V2F7 [C2/c] by r2SCAN+U → lattice vibrational free energy at 50 K 57 meV per atom, lattice vibrational free energy at 100 K 55 meV per atom, lattice vibrational free energy at 200 K 43 meV per atom, lattice vibrational free energy at 298 K 23 meV per atom, lattice vibrational free energy at 600 K -77 meV per atom, lattice vibrational free energy at 1000 K -266 meV per atom
C [Fd-3m] by DFT-r2SCAN → lattice vibrational free energy at 50 K 183 meV per atom, lattice vibrational free energy at 100 K 183 meV per atom, lattice vibrational free energy at 200 K 183 meV per atom, lattice vibrational free energy at 298 K 182 meV per atom, lattice vibrational free energy at 600 K 163 meV per atom, lattice vibrational free energy at 1000 K 101 meV per atom
Zn2InTaN4 [Pmn21] by DFT-r2SCAN → lattice vibrational free energy at 50 K 66 meV per atom, lattice vibrational free energy at 100 K 64 meV per atom, lattice vibrational free energy at 200 K 53 meV per atom, lattice vibrational free energy at 298 K 34 meV per atom, lattice vibrational free energy at 600 K -58 meV per atom, lattice vibrational free energy at 1000 K -235 meV per atom
CsCdAsO4 [P21/m] by DFT-r2SCAN → lattice vibrational free energy at 50 K 57 meV per atom, lattice vibrational free energy at 100 K 53 meV per atom, lattice vibrational free energy at 200 K 36 meV per atom, lattice vibrational free energy at 298 K 10 meV per atom, lattice vibrational free energy at 600 K -105 meV per atom, lattice vibrational free energy at 1000 K -313 meV per atom
CGT [R-3] by r2SCAN+rVV10 → lattice vibrational free energy at 50 K 25 meV per atom, lattice vibrational free energy at 100 K 20 meV per atom, lattice vibrational free energy at 200 K -4 meV per atom, lattice vibrational free energy at 298 K -39 meV per atom, lattice vibrational free energy at 600 K -190 meV per atom, lattice vibrational free energy at 1000 K -450 meV per atom
Sr6ScAl(BO3)6 [R-3] by DFT-r2SCAN → lattice vibrational free energy at 50 K 91 meV per atom, lattice vibrational free energy at 100 K 89 meV per atom, lattice vibrational free energy at 200 K 81 meV per atom, lattice vibrational free energy at 298 K 67 meV per atom, lattice vibrational free energy at 600 K -9 meV per atom, lattice vibrational free energy at 1000 K -162 meV per atom
CaTcO3 [Pnma] by DFT-r2SCAN → lattice vibrational free energy at 50 K 64 meV per atom, lattice vibrational free energy at 100 K 63 meV per atom, lattice vibrational free energy at 200 K 55 meV per atom, lattice vibrational free energy at 298 K 40 meV per atom, lattice vibrational free energy at 600 K -45 meV per atom, lattice vibrational free energy at 1000 K -212 meV per atom
FeNbS5 [P21/m] by r2SCAN+rVV10 → lattice vibrational free energy at 50 K 44 meV per atom, lattice vibrational free energy at 100 K 42 meV per atom, lattice vibrational free energy at 200 K 29 meV per atom, lattice vibrational free energy at 298 K 6 meV per atom, lattice vibrational free energy at 600 K -103 meV per atom, lattice vibrational free energy at 1000 K -307 meV per atom